harmonic transition-state theory on RPBE//rev-vdW-DF2 predicts that CH2CC* + O* -> CHCC* + OH* on Mo (321) has a log10 of the forward rate constant in s⁻¹ at 200 °C, per site at unit coverages of -1.9, a log10 of the forward rate constant in s⁻¹ at 300 °C, per site at unit coverages of 0.7, a log10 of the forward rate constant in s⁻¹ at 400 °C, per site at unit coverages of 2.5 and a base-10 logarithm of the per-site reverse rate constant in s⁻¹ at 300 °C and unit coverages of 1.9.

harmonic transition-state theory on RPBE//rev-vdW-DF2 predicts that cyclo[C(CHCH3)CHCHCHCHCH]* → cyclo[C(CHCH2)CHCHCHCHCH]* + H* on Ru(10-11) has a log10 of the forward rate constant in s⁻¹ at 200 °C of 8.6, a log10 of the forward rate constant in s⁻¹ at 300 °C of 9.4, a log10 of the forward rate constant in s⁻¹ at 400 °C of 9.9 and a base-10 logarithm of the per-site reverse rate constant in s⁻¹ at 300 °C and unit coverages of 5.8.